Calculations on Na<sub>6</sub>SnSb (P-6m2) with r2SCAN yield a root mean square Fermi velocity of 3.30 10⁵ m/s and an ω<sub>p</sub>,mid/ω<sub>p</sub>,min of 5.7. With r2SCAN, we obtain for ZrIn<sub>3</sub> (I4/mmm) an electrical resistivity due to phonon scattering at 300 K in the direction of highest conductivity, calculated with r²SCAN of 13.67 micro-ohm cm, a resistivity anisotropy ρ<sub>max</sub>/ρ<sub>min</sub> (r2SCAN) of 1.09, a phonon-limited resistivity at 77 K from the Ziman formula (r2SCAN) of 2.58 micro-ohm cm, a r2SCAN phonon-limited TCR at 300 K of 0.35 % per K, a Drude momentum relaxation time at T = 300 K calculated with r²SCAN of 17.3 fs and a ħω_p (r²SCAN) of 4.49 eV. With the Wannier-Mott model (on r2SCAN's masses and permittivity), we obtain for rhombohedral perovskite CsGeCl<sub>3</sub> (remark: by the Wannier-Mott model) a computed binding energy of the exciton associated with the optical gap of 0.14 eV. With r2SCAN, we obtain for RbPtTl (P2<sub>1</sub>/m) an average volume per atom of 32.7 Å3/atom.